PBEsol gives Y3GaAlN5 (space group No. 8) a lattice constant a of 10.62 Å, a lattice constant b of 3.225 Å and a lattice constant c of 8.042 Å.
PBEsol predicts that BaSrTi2O6 (space group No. 6) has a lattice constant a of 3.928 Å, a lattice constant b of 7.851 Å and a lattice constant c of 3.978 Å.